First-principles data

Ca2Pd3Sr2 [No. 12] was studied in r2SCAN, where its reflectivity at 450 nm equals 39 %, its reflectivity at 550 nm equals 47 %, its reflectivity at 633 nm equals 55 % and its reflectivity at 650 nm equals 56 %. Within r2SCAN+rVV10, Ba5GeBr5 [C2/m] is found to have a reflectivity at 450 nm of 12 %, a reflectivity at 550 nm of 15 %, a reflectivity at 633 nm of 17 % and a reflectivity at 650 nm of 17 %. Within r2SCAN, LaRuZn4 [Pmma] is found to have a reflectivity at 450 nm of 48 %, a reflectivity at 550 nm of 47 %, a reflectivity at 633 nm of 53 % and a reflectivity at 650 nm of 55 %. CaCuIn6 [No. 123] was studied in r2SCAN, where its reflectivity at 450 nm equals 73 %, its reflectivity at 550 nm equals 69 %, its reflectivity at 633 nm equals 70 % and its reflectivity at 650 nm equals 70 %. Within r2SCAN, Mg4ScZn5 [No. 123] is found to have a reflectivity at 450 nm of 70 %, a reflectivity at 550 nm of 72 %, a reflectivity at 633 nm of 75 % and a reflectivity at 650 nm of 76 %. Within r2SCAN, Ag3Al6Ni [No. 58] is found to have a reflectivity at 450 nm of 66 %, a reflectivity at 550 nm of 65 %, a reflectivity at 633 nm of 65 % and a reflectivity at 650 nm of 65 %. Within r2SCAN, Hf2Ni9Ti [No. 123] is found to have a reflectivity at 450 nm of 62 %, a reflectivity at 550 nm of 64 %, a reflectivity at 633 nm of 65 % and a reflectivity at 650 nm of 64 %. NbAg4Zn5 [P4/mmm] was studied in r2SCAN, where its reflectivity at 450 nm equals 59 %, its reflectivity at 550 nm equals 63 %, its reflectivity at 633 nm equals 60 % and its reflectivity at 650 nm equals 62 %.